DFT results

[r²SCAN] CdSnO2 [#25], under an applied pressure of 8 GPa (remark: doubtful): directionally averaged hole effective mass (harmonic mean) = 0.397 m_0
[r²SCAN+D3(BJ)] C4H6N6O3 [#15] (remark: doubtful): directionally averaged hole effective mass (harmonic mean) = 4.965 m_0
[r²SCAN] ScAuS2 [R-3m]: directionally averaged hole effective mass (harmonic mean) = 0.535 m_0
[TPSS] ordered In0.5Sc0.5N [#26], constrained to the InGaN2 lattice: directionally averaged hole effective mass (harmonic mean) = 1.440 m_0
[GGA-PBEsol] PbIn2SnO6 [R-3], at 3 GPa (remark: doubtful): directionally averaged hole effective mass (harmonic mean) = 1.471 m_0
[rev-vdW-DF2] CSe [Pnma], at 1 GPa: directionally averaged hole effective mass (harmonic mean) = 1.130 m_0
[GGA-PBEsol] Cd3Zn2SSe4 [R3m]: directionally averaged hole effective mass (harmonic mean) = 0.220 m_0
[GGA-PBEsol] SrW2Se6 [C2/m]: directionally averaged hole effective mass (harmonic mean) = 0.289 m_0, optical transition energy (median) = 1.618 eV